First-principles data

formula	symmetry	system	method	remark	result	experimental value
(1 0 0) PtAu$_5$ surface	C2/m	7.1 Å thick	EAM (force field)	-	surface energy γ 0.33 J m⁻²	-
berndtite (tin disulfide)	P$\bar{3}$m1	-	HSE06	-	computed band gap 2.08 eV	band gap 2.2 eV (2H, indirect)
OsSe2	Pa-3	(001) surface, 5.9 Å film	r2SCAN	doubtful: it includes the strain energy of another functional's geometry	surface energy γ 1.21 J m⁻²	-
(1 0 0) IrSbS surface	Pmn2$_1$	3.8 Å thick	HSE06	-	computed band gap 0.65 eV	-